Computed values

| compound | system | functional | ⟨d(Hf-O)⟩ to the surface before the kick [Å] | ⟨d(Hf-F)⟩ to the surface before the kick [Å] | intragroup Hf-F bond length before the kick [Å] | net Bader (AIM) charge on the group in the pre-recoil state [e] | q(Hf) of the kicked atom (Bader partitioning, before recoil) [e] | average Bader charge on the bonded F neighbours prior to recoil [e] |
|---|---|---|---|---|---|---|---|---|
| fluorinated monoclinic HfO2(-111) at a coverage of 18.3 F nm⁻² | recoil ejection of HfF from the surface, kick 25° from the outward normal at a random open azimuth to the group HfF as a whole, which has 3 Hf-O and 4 Hf-F bonds to the surface and whose Hf lies 1.78 Å below the highest atom, 1.31 nm² cell at 0 K | DFT (r2SCAN) | 2.10 | 2.28 | 1.88 | 2.09 | 2.73 | -0.74 |